Calculated properties

According to Eliashberg theory (on r2SCAN's linear response, with PBEsol's spin-orbit correction), monoclinic V$_{2}$Hf$_{2}$C$_{3}$ (C2/m) has a linear specific heat coefficient γ$_{el}$ (r2SCAN, incl. any SOC correction) of 7.40 mJ/(mol K²), a r2SCAN superconducting critical temperature from the anisotropic Eliashberg equations with any spin–orbit coupling (SOC) correction applied of 0.0 K, a total EPC strength of 0.28, a superconducting critical temperature T$_{c}$ from the isotropic Eliashberg equations of 0.0 K, a λ$_{ep}$⟨(ħω)²⟩ in r²SCAN, including any correction for spin–orbit coupling of 616 meV² and an ω$_{log}$ (r2SCAN, with any SOC correction) of 32.8 meV.

According to r2SCAN with the coupling to phonons, rhombohedral Sc$_{8}$N$_{5}$ (R$\bar{3}$m) has a linear specific heat coefficient γ$_{el}$ (r2SCAN, incl. any SOC correction) of 20.00 mJ/(mol K²).

At the Eliashberg theory (on r2SCAN's linear response, with PBEsol's spin-orbit correction) level, orthorhombic Bi$_{3}$Th$_{2}$Ca (Immm) shows a linear specific heat coefficient γ$_{el}$ (r2SCAN, incl. any SOC correction) of 8.19 mJ/(mol K²), a r2SCAN superconducting critical temperature from the anisotropic Eliashberg equations with any spin–orbit coupling (SOC) correction applied of 0.0 K, a total EPC strength of 0.27, a T$_{c}$ (iso. Eliashberg, r2SCAN, incl. any SOC correction) of 0.0 K, a λ$_{ep}$⟨(ħω)²⟩ in r²SCAN, including any correction for spin–orbit coupling of 30 meV² and an ω$_{log}$ (r2SCAN, with any SOC correction) of 8.9 meV.

According to Eliashberg theory (on r2SCAN's linear response, with PBEsol's spin-orbit correction), monoclinic In$_{4}$Te$_{3}$S$_{2}$ (C2/m) has a linear specific heat coefficient γ$_{el}$ (r2SCAN, incl. any SOC correction) of 6.94 mJ/(mol K²), a r2SCAN superconducting critical temperature from the anisotropic Eliashberg equations with any spin–orbit coupling (SOC) correction applied of 0.6 K, a total EPC strength of 0.48, a superconducting critical temperature T$_{c}$ from the isotropic Eliashberg equations of 0.5 K, a defect-free London length λ$_{L}$ calculated with r2SCAN, including the spin-orbit correction if any of 70 nm and a r2SCAN superconducting coherence length in the clean limit, including any spin-orbit correction of 1301 nm.

According to Eliashberg theory (on r2SCAN's linear response, with PBEsol's spin-orbit correction), tetragonal Nb$_{4}$TaBa$_{2}$O$_{9}$ (P4/mmm) has a linear specific heat coefficient γ$_{el}$ (r2SCAN, incl. any SOC correction) of 6.25 mJ/(mol K²), a r2SCAN superconducting critical temperature from the anisotropic Eliashberg equations with any spin–orbit coupling (SOC) correction applied of 1.8 K, a total EPC strength of 0.22, a superconducting critical temperature T$_{c}$ from the isotropic Eliashberg equations of 0.0 K, a λ$_{ep}$⟨(ħω)²⟩ in r²SCAN, including any correction for spin–orbit coupling of 373 meV² and an ω$_{log}$ (r2SCAN, with any SOC correction) of 32.5 meV.

According to Eliashberg theory (on r2SCAN's linear response, with PBEsol's spin-orbit correction), tetragonal WHf$_{2}$Si$_{2}$ (P4/mbm) has a linear specific heat coefficient γ$_{el}$ (r2SCAN, incl. any SOC correction) of 2.85 mJ/(mol K²), a r2SCAN superconducting critical temperature from the anisotropic Eliashberg equations with any spin–orbit coupling (SOC) correction applied of 0.0 K, a total EPC strength of 0.20, a superconducting critical temperature T$_{c}$ from the isotropic Eliashberg equations of 0.0 K, a λ$_{ep}$⟨(ħω)²⟩ in r²SCAN, including any correction for spin–orbit coupling of 100 meV² and an ω$_{log}$ (r2SCAN, with any SOC correction) of 16.1 meV.

At the Eliashberg theory (on r2SCAN's linear response, with PBEsol's spin-orbit correction) level, hexagonal Bi$_{2}$NiZr$_{6}$ (P$\bar{6}$2m) shows a linear specific heat coefficient γ$_{el}$ (r2SCAN, incl. any SOC correction) of 22.74 mJ/(mol K²), a r2SCAN superconducting critical temperature from the anisotropic Eliashberg equations with any spin–orbit coupling (SOC) correction applied of 0.8 K, a total EPC strength of 0.45, a superconducting critical temperature T$_{c}$ from the isotropic Eliashberg equations of 0.6 K, a defect-free London length λ$_{L}$ calculated with r2SCAN, including the spin-orbit correction if any of 79 nm and a coherence length ξ of the defect-free superconductor of 507.4 nm.

At the Eliashberg theory (on r2SCAN's linear response, with PBEsol's spin-orbit correction) level, TaNbCo (Fmmm) shows a linear specific heat coefficient γ$_{el}$ (r2SCAN, incl. any SOC correction) of 9.20 mJ/(mol K²), a r2SCAN superconducting critical temperature from the anisotropic Eliashberg equations with any spin–orbit coupling (SOC) correction applied of 2.5 K, a total EPC strength of 0.57, a superconducting critical temperature T$_{c}$ from the isotropic Eliashberg equations of 2.3 K, a defect-free London length λ$_{L}$ calculated with r2SCAN, including the spin-orbit correction if any of 74 nm and a coherence length ξ of the defect-free superconductor of 105 nm.

At the r2SCAN with the coupling to phonons level, orthorhombic V$_{2}$Nb$_{4}$Si$_{5}$ (Ibam) shows a linear specific heat coefficient γ$_{el}$ (r2SCAN, incl. any SOC correction) of 24.35 mJ/(mol K²).

According to Eliashberg theory (on r2SCAN's linear response, with PBEsol's spin-orbit correction), tetragonal PdWTi$_{2}$ (P4/mmm) has a linear specific heat coefficient γ$_{el}$ (r2SCAN, incl. any SOC correction) of 8.43 mJ/(mol K²), a r2SCAN superconducting critical temperature from the anisotropic Eliashberg equations with any spin–orbit coupling (SOC) correction applied of 0.5 K, a total EPC strength of 0.39, a T$_{c}$ (iso. Eliashberg, r2SCAN, incl. any SOC correction) of 0.3 K, a defect-free London length λ$_{L}$ calculated with r2SCAN, including the spin-orbit correction if any of 54 nm and a r2SCAN superconducting coherence length in the clean limit, including any spin-orbit correction of 1445 nm.

According to Eliashberg theory (on r2SCAN's linear response, with PBEsol's spin-orbit correction), cubic Cd$_{2}$Pt$_{6}$B (Fm$\bar{3}$m) has a linear specific heat coefficient γ$_{el}$ (r2SCAN, incl. any SOC correction) of 13.42 mJ/(mol K²), a r2SCAN superconducting critical temperature from the anisotropic Eliashberg equations with any spin–orbit coupling (SOC) correction applied of 0.0 K, a λ$_{ep}$ (r2SCAN, with any SOC correction) of 0.24, a T$_{c}$ (iso. Eliashberg, r2SCAN, incl. any SOC correction) of 0.0 K, a twice the first moment of the Eliashberg function α²F(ω) of 80 meV² and an ω$_{log}$ (r2SCAN, with any SOC correction) of 10.2 meV.

At the r2SCAN with the coupling to phonons level, AlV$_{4}$C$_{3}$ MAX phase (P6$_{3}$/mmc) shows a linear specific heat coefficient γ$_{el}$ (r2SCAN, incl. any SOC correction) of 8.90 mJ/(mol K²).